crystal	space group	theory	computed energy band gap [eV]
Cu5Cr2O2(PO4)4	C2	DFT-HSE06	2.9
BaAgAuGa2	Imm2, no. 44	DFT-r2SCAN	0.0
Na2PuGeS4	P2/m	DFT-HSE06	0.9
KLiB2Br8	R-3, no. 148	r²SCAN+rVV10	5.1
BaGe2Br6	C2/m, no. 12	DFT-HSE06	2.7
K6SnBr8	R-3, no. 148	DFT-HSE06	4.2
CuZnAs	P63mc, no. 186	DFT-r2SCAN	0.0
La2Te4SO14	P-1, no. 2	DFT-HSE06	4.8
YAgW2O8	P1	DFT-HSE06	3.5
Hg4Te3S	R3m	DFT-HSE06	0.0
Zn2Sn2Sb3P	C2, no. 5	DFT-HSE06	0.6
C15H14BrN2O3V	Pc, no. 7	DFT-HSE06	3.4
(N2H6)(H2PO4)2	P21/c	DFT-HSE06	7.8
Na3UF8	I4/mmm	DFT-HSE06	3.4
BaEuAl4O8	Imm2	DFT-HSE06	2.3
FrNiCl3	P63/mmc, no. 194	DFT-HSE06	4.5